r2SCAN+rVV10 run on otherwise clean GaAs(001)-β2(2×4), reaction CH3* → CH3(g) (desorption of a radical) at a surface Ga atom at the trench's edge, a neighbouring As bears nothing, 2.55 nm² cell finished: length of the Ga-C bond before it breaks = 1.96 Å